Task: estimate the HSE06 hybrid DFT result for TiPt in P4/mmm.
Answer: average DOS within approximately ±0.4 eV of the Fermi level 0.753 states/eV per atom